A Ga atom (in C4H10Ga; bonded to 2 C, and to 4 Mo of the surface) of reacted GaEt3 (split into C4H10Ga (on Mo) and C2H5 (on Mo)) on clean Mo(110) (at a coverage of 0.89/nm²) was studied in r2SCAN ΔSCF on r2SCAN+rVV10 geometries (remark: its lab check passed, but had no case like this; its calibration, in a metal, may not carry over; other products may be lower), where its Ga 2p3/2 binding energy (referenced to the Fermi level, calibrated to one measured line) equals 1115.99 eV.

Within HSE06 (relaxed in HSE06), interstitial Cl in amorphous InGaZnO4 (cooled at 270 K/ps) (at a site where it rests at charge -1 as a chloride ion, with Cl bonded to Zn at 2.38 Å, Zn at 2.41 Å, In at 2.67 Å, Fermi level at the conduction band minimum, against ½Cl2) (remark: a learned potential made the glass; not checked against measurements; one site in one model; includes a lasting rearrangement of the glass) is found to have a ΔE_f (charge -1) of -0.90 eV.

Within r2SCAN+rVV10, Al–Si co-doped polar o-phase HfO2 (Pca2_1) with Al on 6.25% and Si on 3.12% of cation sites, compensated by vacancies on 1.56% of O sites (fully relaxed, single Hf29Al2SiO63 SQS) is found to have a cell volume per cation of 32.65 Å3 and an average anion off-centring along the polar direction, relative to the fluorite sites of 0.203 Å.

An O atom (bonded to 2 In and 2 Zn at 1.99 to 2.14 Å) in non-crystalline In-Zn oxide of metal composition In:Zn = 1:2 (undefected host, quenched structure no. 2) was studied in r2SCAN with semicore states (remark: such values missed their lab check; a learned potential made the glass; the sign means little, as η is near 1), where its oxygen-17 quadrupolar coupling C_Q equals 1.02 MHz.

Sb_2 on the (101) face of α-cristobalite SiO2, single silanol number 4.9 OH/nm² (unreacted with the surface) was studied in HSE06+D3(BJ)//r2SCAN+rVV10 (remark: the same calculation in r2SCAN+rVV10 missed its lab check), where its energy of the heaped or upright form less the flat-lying form equals 0.11 eV.

Within harmonic transition-state theory on optB88-vdW//rev-vdW-DF2, the reaction CH3C(O)CHCHCHCH* + O* → CH2C(O)CHCHCHCH* + OH* on Ir(211) (remark: the same calculation in rev-vdW-DF2 missed its lab check on barriers; the barrier may be too low, as DFT didn't follow the whole path) is found to have a log10 of the forward rate constant in s⁻¹ at 200 °C, per site at unit coverages of 1.0, a log10 of the forward rate constant in s⁻¹ at 300 °C, per site at unit coverages of 3.0, a log10 of the forward rate constant in s⁻¹ at 400 °C, per site at unit coverages of 4.4 and a base-10 logarithm of the per-site reverse rate constant in s⁻¹ at 300 °C and unit coverages of 0.3.

Within rev-vdW-DF2, the dissociation of adsorbed CH3CH2OH into adsorbed CH3CH2O and H on Ru(0001) with 1.3 preadsorbed ethylbenzene molecules per nm² (1.59 nm² cell, PhEt: ethylbenzene) (remark: this method missed its lab check on clean surfaces' barriers) is found to have a transition-state energy relative to the adsorbed reactant of 0.69 eV and a reverse barrier referenced to the products adsorbed separately of 1.36 eV.

Within ωB97X-D3(BJ), the initial complex formed between TaBr5 and HCOOH in the gas phase before protolytic cleavage to Ta(HCOO)Br4 and HBr (2S+1 = 1) is found to have a r(H–Br) for the bond made in the reaction of 2.23 Å and a Mayer bond order (MBO) of the H–Br bond created during the reaction of 0.13.

the gas-phase reaction In(acac) → In + acac (acac: acetylacetonato) was studied in a collision-limit estimate on CCSD(T)//PBE0-D3(BJ) (remark: not checked against measurements; spin-orbit coupling is treated only roughly), where its upper bound on log10(k∞/s⁻¹) at 200 °C equals -23.9, its upper bound on log10(k∞/s⁻¹) at 300 °C equals -16.8 and its upper bound on log10(k∞/s⁻¹) at 400 °C equals -11.8.

gaseous GeCl(OH) (name: chloro(hydroxo)germanium) was studied in binary-encounter-Bethe (BEB) theory on Hartree-Fock orbitals with an ωB97M-V threshold (remark: not checked against measurements), where its 12 eV total electron ionisation (EI) cross-section equals 0.204 Å², its 15 eV total electron ionisation (EI) cross-section equals 1.14 Å², its 20 eV total electron ionisation (EI) cross-section equals 2.99 Å², its 30 eV total electron ionisation (EI) cross-section equals 5.53 Å², its 50 eV total electron ionisation (EI) cross-section equals 7.54 Å² and its 70 eV total electron ionisation (EI) cross-section equals 7.94 Å².

InGaZnO4 (space group R3m) with 6.25% Sb substitution on the Ga sublattice (7.7×10²⁰ cm⁻³) (crystalline, Ga and Zn in distinct layers, ordered neutral dopants, lattice constants fixed at pristine r2SCAN values, SOC neglected) was studied in TASK on r2SCAN geometries (remark: not checked against measurements), where its calculated centre of gravity of the impurity band in the band gap above the top of the valence band equals 1.91 eV, its calculated in-gap impurity band minimum (energy above the VBM) equals 1.71 eV, its calculated highest energy of the in-gap dopant band relative to the VB edge equals 1.96 eV, its proportion of in-gap impurity band states occupied by electrons equals 100 %, its Sb character of the in-gap impurity band equals 32 % and its combined contribution of the sites adjacent to the Sb dopant to the in-gap defect band equals 49 %.

An O atom (bonded to 4 In; 3.97 Å from the defect) at interstitial H (charge -1; as a hydroxyl; nearest metals In at 2.7 Å, In at 2.8 Å, In at 2.9 Å, In at 3.0 Å and In at 3.1 Å) in amorphous In2O3 was studied in LAK on r2SCAN geometries (remark: such values missed their lab check; a learned potential made the glass; it may ionize in a larger cell; metals trap two of the electrons, and in HSE06 such forms are almost never as stable as charge +1), where its oxygen-17 quadrupolar coupling C_Q equals 2.90 MHz.

gaseous MoHF3 was studied in ωB97M(2)//PBE0-D3(BJ), where its relative energy of the broken-symmetry singlet (triplet = 0) equals 38.3 kJ mol⁻¹.

An ordered alloy with Sc on 1 of 6 Al sites in AlN [P63mc] (hexagonal wurtzite, P31m-symmetric Al5ScN6 cell with no net charge, stretched along [0001], free of lateral and shear stress) was studied in RPBE, where its true tensile stress at 15% strain equals 30.5 GPa, its true tensile stress at 16.2% strain equals 30.4 GPa and its true tensile stress at 17.5% strain equals 26.1 GPa.

Within RPBE//rev-vdW-DF2, the reaction Ni(Me-amd)2* → Ni(Me-amd)* + Me-amd* on Si-terminated NiSi2(111) (Me-amd: N,N'-dimethylacetamidinate) (remark: this method puts whole depositions too far uphill) is found to have a reaction energy for separately adsorbed reactants and products of -1.32 eV.

Within TASK on r2SCAN geometries, the P42/mnm phase of SnO2 containing 1.1×10²¹ tungsten atoms per cm³ in place of 4.17% of its tin atoms (neutral dopants on a regular lattice, r2SCAN cell of the dopant-free crystal, SOC off) (remark: not checked against measurements; dopant states pin the Fermi level, so the carrier count is an estimate) is found to have a calculated mean energy of the majority-spin W d level in the gap (above the valence band edge) of 2.17 eV, a calculated bottom of the majority-spin W d level in the gap (above the valence band edge) of 2.16 eV, a calculated top of the majority-spin W d level in the gap (above the valence band edge) of 2.17 eV, a filling of the majority-spin W d level in the gap of 100 % and a share on W of the majority-spin W d level in the gap of 72 %.

Within rev-vdW-DF2, TiCl3 adsorbed on the Si-terminated C54 TiSi2(111) surface (remark: this method missed its lab check on binding energies) is found to have an adsorption Gibbs free energy ΔG_ads(T, p) at T = 200 °C and p = 10 Pa, harmonic approximation of -0.64 eV, an adsorption Gibbs free energy ΔG_ads(T, p) at T = 300 °C and p = 10 Pa, harmonic approximation of -0.38 eV and an adsorption Gibbs free energy ΔG_ads(T, p) at T = 400 °C and p = 10 Pa, harmonic approximation of -0.13 eV.

Within r2SCAN, oxygen vacancy in amorphous indium–gallium–zinc oxide (In:Ga:Zn atomic ratio 1:2:1) (sample #6, 171 atoms) (remark: a learned potential made the glass; not checked against measurements; the RPA puts such levels lower in energy) is found to have an E_C − ε(+2/0) with each charge state at its lowest-energy site of -0.33 eV.

MoSi2 (C11b) (112) plane, Si-terminated, no roughness or adsorbates (surface termination: first layer 0.65 Å above second layer ((Mo)), primitive in-plane cell) was studied in PBEsol + Boltzmann transport (remark: the same calculation in r2SCAN missed its lab check on pure metals), where its surface diffuseness 1 − p (0 = fully specular) equals 0.762, its thickness-normalized surface resistivity contribution, Δρ·t per surface, thick film, current-direction average equals 84.54 μΩ cm nm, its surface-scattering contribution to the resistivity–thickness product per surface, thick-film limit, current along [11-1] equals 148.90 μΩ cm nm, its surface-scattering contribution to the resistivity–thickness product per surface, thick-film limit, current along [1-10] equals 21.12 μΩ cm nm, its fraction of drift momentum lost in electron scattering, 1 - p, before relaxation (0 if specular) equals 0.790 and its surface-scattering contribution to the resistivity–thickness product per surface, thick-film limit, for fully diffuse scattering (p = 0) equals 111.00 μΩ cm nm.

thermal atomic layer deposition of Rh on Rh(111) using [RhCl(CO)2]2 and HCOOH (doses: 10 Pa for 2 s then 100 Pa for 10 s, with 5 s purges) was studied in a mean-field microkinetic model on rev-vdW-DF2 (worse than guessing on published processes) (remark: this model missed its lab check; the model has no sink for the precursor's carbon, so any that stays limits growth; no sign that the precursor is stable; rests on which adsorbates are assumed to crowd each other), where its highest temperature of the ALD window, scanned from 50 to 400 °C equals 275 °C.

Within rev-vdW-DF2, Me-amd adsorbed on Si-terminated IrSi(011) (axes b < a < c) (Me-amd: N,N'-dimethylacetamidinate) (remark: this method missed its lab check) is found to have an E_f [CH4(g)/NH3(g)/H2(g) reference] of 2.43 eV.

Within ωB97M-V//ωB97X-D3(BJ), the gas-phase dissociation tBuNH2⁺ → tBu⁺ + NH2 (parent molecule: tert-butylamine) (remark: not checked against measurements) is found to have a ΔE_diss(0 K) of 1.68 eV.

Within DD-PBE0, H interstitial in amorphous In-Zn-O (In:Zn = 1:5) (remark: a learned potential made the glass; not checked against measurements) is found to have a standard deviation across defect sites of the +1/-1 thermodynamic transition level (non-hydride configurations excluded at charge -1) of 0.24 eV.

Within ωB97M-V//ωB97X-D3(BJ), gaseous HfCl4(OMe2) (name: tetrachloro(dimethyl ether)hafnium) is found to have a Hf 5d weight in the excess-electron MO of the relaxed anion of 64 %, a Hf 6s weight in the excess-electron MO of the relaxed anion of 12 %, a Cl 3p weight in the excess-electron MO of the relaxed anion of 11 %, a share of the attached electron's orbital in the relaxed anion not accounted for by the isolated atoms' occupied shells of 12 % and a r_rms of the extra electron's orbital in the relaxed anion of 1.8 Å.

(Zn, Si)-codoped w-Al0.67Sc0.33N with Zn on 2.08% and Si on 2.08% of cation sites (zero stress, one Al30Sc16SiZnN48 special quasirandom structure (SQS), single-domain) was studied in r2SCAN (remark: not checked against measurements), where its C11 equals 309 GPa, its C12 equals 146 GPa, its C13 equals 130 GPa, its C33 equals 214 GPa and its C44 equals 100 GPa.

Ni3B [Pnma] (r2SCAN structure, axes c < a < b) was studied in HSE06, where its v_F (Fermi-surface average) equals 4.34 ×10⁵ m/s.

dysprosium-doped tetragonal ZrO2 (space group P42/nmc) with Dy on 18.8% of its cation sites and compensating vacancies on 4.69% of its O sites (fully relaxed, single Zr26Dy6O61 SQS) was studied in r2SCAN+rVV10 (remark: nearer to cubic than to tetragonal), where its average transverse effective charge Z*_T of Dy equals 4.00 e, its average transverse effective charge Z*_T of Zr equals 5.36 e and its average transverse effective charge Z*_T of O equals -2.68 e.

A Cl atom (in Cl3Si; bonded to Si; one of 2 alike) of reacted SiCl4 (split into Cl3Si (on Al) and Cl (on Al)) on clean Al(111) (at a coverage of 0.91/nm²) was studied in r2SCAN+rVV10 (remark: other products may be lower), where its chlorine–silicon bond length equals 2.06 Å and its height h above the top non-H atom of the adsorbate-free slab equals 3.8 Å.

Within ωB97X-D3(BJ), gaseous SiCl3(NH2)⁻ (doublet, anion of: aminotrichlorosilane) is found to have a Si Hirshfeld charge of 0.17 e, a lowest Cl Hirshfeld atomic charge of -0.35 e, a maximum Hirshfeld partial charge among the Cl atoms of -0.28 e, a Hirshfeld charge on the NH2 ligand of -0.18 e, a Si Hirshfeld spin population of 0.57 and a minimum stockholder (Hirshfeld) spin population at an individual Cl atom of 0.07.

Within r2SCAN, C_i near the SiO2/4H-SiC interface, polar (0001) and (000-1) faces (4.2 Å into the 4H-SiC from interface 1, the Si face, (0001), of 4H-SiC against SiO2, bonded to 1 C + 2 Si at charge +2, bonded to 1 C + 3 Si at charge -2) (remark: one site in one model; a lower state of another sort isn't counted; its depth differs with its charge; the same calculation in HSE06 missed its lab check) is found to have a trap energy E_T − E_V for the 0/-1 transition, with E_V of 4H-SiC of 2.22 eV.

Within ωB97M-V//ωB97X-D3(BJ), the gas-phase dissociation AuMe3(PMe3) → AuMe3 + PMe3 (remark: not checked against measurements) is found to have a D_0 of 1.85 eV.

substitutional Ni at a site 3.9 Å below the Pd(100) surface was studied in rev-vdW-DF2 (remark: this method missed its lab check on pure metals; magnetic, but relaxed without spin), where its substitution energy relative to bulk Pd and ferromagnetic bulk Ni equals 0.15 eV.